We ran r2SCAN+rVV10 on Na on Ga's site in GaAlSb2 (P-4m2) (an ordered alloy) (remark: this charge state isn't settled) and found that its distance from the Na atom to its nearest neighbour, Sb (charge 0) is 2.86 Å and its displacement of the Na atom from the lattice site (charge 0) is 0.49 Å.